Simulation summary

OsAl (Pm-3m, No. 221), neutral Al vacancy, reconstructed geometry, one Os leaves its site to form an antisite Os_Al, μ_Al = μ(pure Al) by r2SCAN+rVV10 on rescaled r2SCAN geometries (remark: not checked against measurements) -> ΔEf 3.3 eV
Rh (Fm-3m, No. 225), neutral vacancy by r2SCAN+rVV10 on rescaled r2SCAN geometries (remark: not checked against measurements) -> ΔEf 2.0 eV [expt.: Rh (Fm-3m): vacancy formation energy = 1.71 eV]
Ti2CN (I41/amd), neutral C vacancy, reconstructed, with one N atom moved from its own site to a site of C, removed C referred to the pure element by PBEsol on rescaled r2SCAN geometries (remark: not checked against measurements) -> ΔEf 0.9 eV
TaN (P-6m2, No. 187), neutral N vacancy, μ_N taken from the elemental phase by r2SCAN+rVV10 on rescaled r2SCAN geometries (remark: not checked against measurements) -> ΔEf 5.3 eV
Ta2AlC (P6_3/mmc, No. 194), neutral Ta vacancy, μ_Ta taken from the elemental phase by RPBE on rescaled r2SCAN geometries (remark: not checked against measurements) -> ΔEf 3.1 eV
Al (Fm-3m, No. 225), neutral vacancy by RPBE on rescaled r2SCAN geometries (remark: not checked against measurements) -> ΔEf 0.6 eV [expt.: Al (fcc, Fm-3m): vacancy formation energy = 0.68 eV (muon trapping)]
Ni3Al (Pm-3m, No. 221), neutral Al vacancy, μ_Al taken from the elemental phase by r2SCAN+rVV10 on rescaled r2SCAN geometries (remark: not checked against measurements; run without spin, though r2SCAN would give the crystal moments) -> ΔEf 4.0 eV